Computed values

CaGdAgS3 (space group C2/m)
functional: DFT-HSE06
theoretical minimum direct band gap: 1.58 eV

Co$_{5}$Mn (space group Cmmm)
functional: DFT-r2SCAN
distance between nearest cobalt atoms: 2.40 Å
Mn–Co nearest-neighbor distance: 2.45 Å

AlZn$_{6}$ (space group P4/nbm)
functional: DFT-r2SCAN
crystal density: 6.40 g cm⁻³

C$_{6}$H$_{22}$B$_{10}$Ge$_{2}$ (space group P2/c)
functional: r²SCAN with spin–orbit coupling
hole-band spin splitting: 0.00 meV
α (VB spin splitting): 0.00 eV Å
energy separation of the spin-split conduction bands: 0.00 meV
coefficient α of the linear-in-k spin splitting in the conduction band: 0.00 eV Å

Mn$_{6}$MgSr$_{8}$O$_{20}$ (space group P1)
functional: r²SCAN+U
Mn–O nearest-neighbor distance: 1.80 Å
Mg–O nearest-neighbor distance: 1.93 Å
Sr–O nearest-neighbor distance: 2.39 Å

NaHCl$_{2}$ (space group R-3m)
functional: r²SCAN shifted to the HSE06 gap
direct absorption onset at α = 1 μm⁻¹: 6.84 eV
theoretical absorption onset energy minus bandgap: 0.04 eV
direct absorption onset at α = 10 μm⁻¹: 7.43 eV
optical absorption coefficient for vertical transitions at a wavelength of 589 nm: 0.00 per μm
ideal solar cell efficiency for a 0.5 μm thick absorber with direct absorption only: 0.0 %

WIr2Al8 (space group Immm)
functional: DFT-r2SCAN
incompressibility: 164 GPa

InNi$_{3}$Sc$_{3}$ (space group Cmcm)
functional: DFT-r2SCAN
electron occupation of the 3d subshell per scandium atom: 1.9
centre of gravity of the occupied Sc 3d states with respect to the Fermi energy: -1.96 eV
electron occupation of the 3d subshell per nickel atom: 8.9
centre of gravity of the occupied Ni 3d states with respect to the Fermi energy: -2.18 eV
electron occupation of the 5s subshell per indium atom: 1.3
centre of gravity of the occupied In 5s states with respect to the Fermi energy: -6.56 eV